Within PBEsol on HSE06 geometries, a selenium dopant on an oxygen site in baddeleyite (ZrO₂) (charge +1, spin 1/2, on the O site with 3 Zr at a mean 2.09 Å, about C1 symmetry, nucleus: Zr with 6 O at 2.05 to 2.28 Å and 1 Se at 2.54 Å, 2.54 Å from the atom with the most spin) (remark: this charge is never the stable one; the isotropic part lacks core polarization) is found to have an axial ⁹¹Zr hyperfine coupling b (A∥ = a + 2b) of -5.01 MHz.